Calculated properties

crystal & symmetry & functional & enthalpy of mixing ΔH$_{mix}$ from the Imm2 end members Ga$_{5}$P$_{2}$As$_{3}$ and In$_{5}$P$_{2}$As$_{3}$ [meV/atom] \\
\hline
In4GaP2As3 & Imm2 & PBE+D3(BJ) & 6.879 \\